First-principles data

r2SCAN+rVV10 run on OH-terminated α-cristobalite SiO2(101) with 4.9 OH nm⁻² as single silanols, reaction O-H* + WCl6 → O-WCl5* + HCl (first ligand exchange), simulation cell of area 1.63 nm² (remark: this method missed its lab check on barriers; a lower path may exist) finished: ΔE‡ relative to the adsorbed reactants = 0.84 eV, barrier height measured from the separated reactants = 0.31 eV, reverse barrier from the adsorbed products = 1.19 eV, effective activation barrier E_eff (maximum height of any state above any preceding state, desorption included) = 0.84 eV